We ran r2SCAN+rVV10 on trigonal GaMgIO6 in P312 and found that its formation energy is -1.39 eV/atom.
We ran r2SCAN on HfPdGe in Pnma and found that its formation energy is -0.86 eV/atom.
We ran r2SCAN on tetragonal Al7Pd2Ti in I4/mmm and found that its formation energy is -0.56 eV/atom.
When tetragonal CdGeSe3 in I-42d is calculated with r2SCAN+rVV10, the formation energy is -0.46 eV/atom.
We ran r2SCAN on TmRhSi3 in I4mm and found that its formation energy is -0.76 eV/atom.
We ran r2SCAN+rVV10 on half-Heusler PbPdZr and found that its formation energy is -0.63 eV/atom.
When triclinic Bi2CeCaO6 in P-1 is calculated with r2SCAN, the formation energy is -2.37 eV/atom.
We ran PBE on rhombohedral Sn2Au7Ba2Cs2 in R-3m and found that its formation energy is -0.47 eV/atom.